{"compound": "amorphous SiO₂ surface with an OH density of 4.1 nm⁻²", "system": "reaction O-[C5H13O2Si]* + HfCl4 → O-HfCl3* + [C5H13O2Si]Cl at a full inhibitor layer of trimethoxy(propyl)silane (bound by Si(nPr)(OMe)3 + H* → SiC5H13O2* + CH4O; 2.8 per nm²), lateral cell area 1.45 nm², under 10 Pa of gas", "method": "transition-state theory on ωB97M-V//r2SCAN+rVV10", "remark": "not checked against measurements; one patch of a glass that a learned potential made; the slab has a lower form; with estimated vibrations", "log10 of the net rate per site in s⁻¹, ignoring competing reactions (150 °C)": -19.8, "log10 of the net rate per site in s⁻¹, ignoring competing reactions (250 °C)": -16.4, "log10 of the net rate per site in s⁻¹, ignoring competing reactions (350 °C)": -14.1}